With SevenNet-l3i5 (machine-learned potential), we obtain for BaPdGe3 (space group I4mm) (uniaxial strain ∥ [110]: -3%) (remark: without LO-TO splitting) a highest phonon wavenumber at q = 0 (without LO–TO splitting) of 182 cm⁻¹.
With HSE06, we obtain for arsenopyrite-type FeAsTe (ε = -3% along [010], all other strain components zero) a theoretical energy band gap of 1.7 eV.
Calculations on BaAuZnGa2 (space group I-4m2) with PET-MAD-S 1.6 (machine-learned potential) yield an average volume per atom of 22 Å³/atom.
Calculations on fluorite-type CoSi2 with PET-OMAD-S (machine-learned potential) yield a Voigt–Reuss–Hill shear modulus of 83.91 GPa, an E_Hill of 220.1 GPa, a c11 of 278.6 GPa, a c12 of 152.8 GPa, a c44 of 101.8 GPa and a VRH Poisson's ratio of 0.312. Experimentally, CoSi2 (Fm-3m) has a Young's modulus of 160 GPa, a C11 of 225 GPa (single crystal, 298 K, ultrasonic), a C12 of 138 GPa (single crystal, 298 K, ultrasonic) and a C44 of 84 GPa (single crystal, 298 K, ultrasonic).
Calculations on LiMg2AlO4 (space group I-42m) with r2SCAN yield a static dielectric constant ε0 of 6.
With mBEEF, we obtain for InAl3AsSb3 (space group R3m) an average volume per atom of 29 Å³/atom.
Calculations on Ti2V2Ru (space group R-3m) with RPA@r2SCAN yield an E_f of -0.2 eV atom⁻¹.
Calculations on Sc6Bi4SeS (space group C2/m) with r2SCAN yield an E_f of -1.2 eV atom⁻¹.
Calculations on CdCo2P2 (space group I4/mmm) (under biaxial strain of -0.75% in the (100) plane) with HSE06 yield a lowest optical phonon frequency at Γ (imaginary shown as negative) of 125.4 cm⁻¹.
Calculations on YIrZn (space group Cmcm) with HSE06 (remark: doubtful: it includes the strain energy of another functional's geometry) yield an E_f of -0.8 eV atom⁻¹.
With vdW-DF-cx, we obtain for SrLaAgAl (space group F-43m) an E_f of -0.2 eV atom⁻¹.
Calculations on HgGeS (space group P3m1) with rVV10 yield an E_f of -0.2 eV atom⁻¹.
With SG4, we obtain for Ba3SnS4 (space group Pmm2) (remark: doubtful: it includes the strain energy of another functional's geometry) an E_f of -1.6 eV atom⁻¹.
With LDA, we obtain for RbKZnSn (space group P21/m) (under biaxial strain of +3.6% in the (001) plane) (remark: without LO-TO splitting) a highest phonon wavenumber at q = 0 (without LO–TO splitting) of 240 cm⁻¹.
Calculations on BaCuIn3 (space group Pm-3m) with r2SCAN yield an E_f of -0.2 eV atom⁻¹.
With r2SCAN+D3(BJ), we obtain for LaAu2ZnGa2 (space group P-3m1) a ρ × λ parallel to the c axis of 16.96 10⁻¹⁶ Ω m².
Calculations on TaNbP2O10 (space group Amm2) with r2SCAN+D3(BJ) yield an electron effective mass m* of 2.15 m_e.
With HSE06, we obtain for YMgPt2Sb2 (space group P-4m2) a DOS within ~0.4 eV of EF of 0.293 states/eV per atom.
Calculations on B2 FeSi (under biaxial strain of +1% in the (110) plane) with HSE12s yield a total energy per atom referenced to zero strain of 2.784 meV per atom and a direction-averaged in-plane stress σip (positive for tension) of 4.429 GPa.
Calculations on RbNaCdTe2 (space group I-4m2) with TPSS yield an average volume per atom of 36 Å³/atom.
With r2SCAN, we obtain for AlIn3AsSb3 (space group Pmm2) (remark: doubtful: the gap is so narrow that the bands may be inverted) an electron effective mass m* of 0.03 m_e.
With r2SCAN, we obtain for Sr3SeTe2 (space group Immm) an average volume per atom of 35 Å³/atom.
Calculations on ordered Si0.5Sn0.5 (space group R-3m) (uniaxial strain ∥ [0001]: +0.5%) with MACE-MPA-0 (machine-learned potential) yield an average volume per atom of 27 Å³/atom.
Calculations on Ti6AlSiC4 (space group P-6m2) with PBEsol yield an average volume per atom of 12 Å³/atom.